Crystal & Space group & Functional & Result & expt. \\
\hline
orthorhombic RbGaSnTe$_{4}$ & Ama2 & r²SCAN+rVV10 & density 4.80 g/cm³; decomposition energy (negative if stable) 9 meV per atom; cohesion energy 3.04 eV/atom & - \\
rhombohedral Fe$_{3}$V$_{5}$O$_{12}$ & R3 & r²SCAN+U & density 5.02 g/cm³; decomposition energy (negative if stable) 13 meV per atom & - \\
RhO(OH) & Pmn21 & DFT-r2SCAN & density 6.84 g/cm³ & - \\
B2 ZrCo & - & DFT-PBE & density 7.64 g/cm³; decomposition energy (negative if stable) 35 meV per atom; cohesion energy 5.91 eV/atom; DOS at E$_{F}$ 0.72 per eV per atom & density 7.7 g/cm³ \\
orthorhombic KAsO$_{2}$ & Pbcm & r²SCAN+rVV10 & density 3.50 g/cm³; decomposition energy (negative if stable) -53 meV per atom; cohesion energy 4.13 eV/atom & - \\
rhombohedral KIF$_{6}$ & R$\bar{3}$ & DFT-r2SCAN & density 3.72 g/cm³; cohesion energy 2.94 eV/atom & - \\
monoclinic ordered Rb$_{0.5}$Na$_{0.5}$FeO$_{2}$ & Pc & DFT-PBE & density 3.74 g/cm³; cohesion energy 4.50 eV/atom & - \\
CsNbMo2S6 & P-62m & r²SCAN+rVV10 & density 4.19 g/cm³; decomposition energy (negative if stable) -65 meV per atom; cohesion energy 5.06 eV/atom & - \\
tetragonal MgOs$_{2}$Si & P4/mmm & DFT-PBE & density 12.68 g/cm³; cohesion energy 5.77 eV/atom; DOS at E$_{F}$ 0.83 per eV per atom & - \\
trigonal La$_{2}$CH$_{2}$ & P$\bar{3}$m1 & DFT-PBE & density 5.49 g/cm³; cohesion energy 4.49 eV/atom; DOS at E$_{F}$ 0.14 per eV per atom & - \\
monoclinic Co$_{3}$Fe$_{3}$O$_{6}$(BO$_{3}$)$_{2}$ & P2$_{1}$/m & DFT-r2SCAN & density 4.58 g/cm³; decomposition energy (negative if stable) 66 meV per atom; cohesion energy 5.43 eV/atom & - \\
hexagonal ScOs$_{3}$B$_{2}$ & P6/mmm & DFT-r2SCAN & density 13.76 g/cm³; decomposition energy (negative if stable) 153 meV per atom; cohesion energy 7.13 eV/atom; DOS at E$_{F}$ 0.45 per eV per atom & - \\